amorphous SiO2 surface with an OH density of 4.1 nm⁻², reaction Ru(tmm)(CO)3 → Ru(tmm)(CO)2* + CO (Ru(tmm)(CO)3 = tricarbonyl(trimethylenemethane)ruthenium) at a full inhibitor layer of butyltrihydroxysilane (bound by Si(nBu)(OH)3 + H* → SiC4H11O2* + H2O; 2.8 per nm²), less one molecule per cell,, lateral cell area: 1.45 nm² | r²SCAN+rVV10 (remark: one patch of a glass that a learned potential made; the slab has a lower form) | Bader charge on the reacting O atom in the transition state: -1.50 e | Bader charge on the reacting Ru atom in the transition state: 0.86 e | Bader charge on the reacting C atom in the transition state: 1.17 e
a-HfO2 surface, no adsorbates, etch step *Hf + *OH + HBr(g) → *Hf-Br + H2O(g) (HBr turning OH into H2O; once the site has reacted with 1 HBr), lateral cell area of 1.19 nm² | r²SCAN+rVV10 (remark: one patch of a glass that a learned potential made) | Bader charge on the reacting O atom in the transition state: -1.29 e | Bader charge on the reacting Br atom in the transition state: -0.52 e | Bader charge on the reacting H atom in the transition state: 0.45 e